With DFT (r2SCAN), we obtain for Bi7O5F11(1 0 0) (space group C2) (outermost layer F, subsurface BiF) an offset of the empty surface band minimum below the bulk CBM of 0.13 eV and a tensile surface stress τ averaged over in-plane directions of 0.3 N/m.
Calculations on monoclinic yttrium oxyhydroxide(1 0 -1) (outermost layer H, subsurface O) with DFT (r2SCAN) yield an offset of the empty surface band minimum below the bulk CBM of 0.14 eV and a tensile surface stress τ averaged over in-plane directions of 1.3 N/m.
Calculations on strontium metasilicate(0 0 1) (space group P-1) (outermost layer 2 O, subsurface O) with DFT (r2SCAN) yield an offset of the empty surface band minimum below the bulk CBM of 0.15 eV and a tensile surface stress τ averaged over in-plane directions of 0.0 N/m.
With DFT (r2SCAN), we obtain for Tl4Si5O12(1 1 -1) (space group C2/c) (outermost layer Tl (out of TlSi), subsurface O, O, 2 O, Si (out of TlSi) and Tl) an offset of the empty surface band minimum below the bulk CBM of 0.20 eV and a tensile surface stress τ averaged over in-plane directions of 0.0 N/m.
Calculations on the (11-20) surface of VSe (space group P63/mmc) (ending in Se over V) with DFT (r2SCAN) yield an offset of the empty surface band minimum below the bulk CBM of 0.45 eV and a tensile surface stress τ averaged over in-plane directions of 0.5 N/m.
With DFT (r2SCAN), we obtain for ZnTa2N4(1 1 1) (space group Fd-3m) (outermost layer a half-occupied layer of Ta, subsurface Zn) an offset of the empty surface band minimum below the bulk CBM of 0.34 eV and a tensile surface stress τ averaged over in-plane directions of -2.1 N/m.
With DFT (r2SCAN), we obtain for Ba3CaSn2(1 1 0) (space group Ibam) (outermost layer a half-occupied layer of Ba, subsurface Ba) an offset of the empty surface band minimum below the bulk CBM of 0.21 eV and a tensile surface stress τ averaged over in-plane directions of 0.5 N/m.
With DFT (r2SCAN), we obtain for chalcopyrite GaAlAs2(1 0 1) (space group I-42d) (outermost layer a half-occupied layer of As, subsurface Ga, As and Al) an offset of the empty surface band minimum below the bulk CBM of 0.67 eV and a tensile surface stress τ averaged over in-plane directions of 1.9 N/m.
Calculations on γ-copper molybdate(0 1 0) (outermost layer O, subsurface MoO, Cu, O, O and O) with DFT (r2SCAN) yield an offset of the empty surface band minimum below the bulk CBM of 0.45 eV and a tensile surface stress τ averaged over in-plane directions of -0.5 N/m.
Calculations on Ga3AlP4(0 0 1) (space group I-42m) (outermost layer a half-occupied layer of Ga, subsurface 2 P) with DFT (r2SCAN) yield an offset of the empty surface band minimum below the bulk CBM of 0.65 eV and a tensile surface stress τ averaged over in-plane directions of -0.1 N/m.
Calculations on a (1 0 0) slab of danburite (CaSi2B2O8) (outermost layer O, subsurface 2 B, 2 O and 2 O) with DFT (r2SCAN) yield an offset of the empty surface band minimum below the bulk CBM of 0.40 eV and a tensile surface stress τ averaged over in-plane directions of 0.6 N/m.
With DFT (r2SCAN), we obtain for anti-Ruddlesden-Popper Ca4P2O(1 0 3) (outermost layer a half-occupied layer of Ca, subsurface P) an offset of the empty surface band minimum below the bulk CBM of 0.57 eV and a tensile surface stress τ averaged over in-plane directions of -0.1 N/m.